Simulation summary

CdCa2PSb (Cmc2_1), -1% uniaxial strain along [100] | vdW-DF3-opt2 | computed energy band gap: 0.68 eV
ordered GaP0.75As0.25 (I-42m) | HSE06 hybrid DFT | lowest photon energy hν with α ≥ 10 μm⁻¹: 3.244 eV | reflectivity at 589 nm: 27.70 % | n at 589 nm: 3.222 | absorption index k at 589 nm: 0.001 | n at 193 nm: 2.043 | absorption index k at 193 nm: 2.849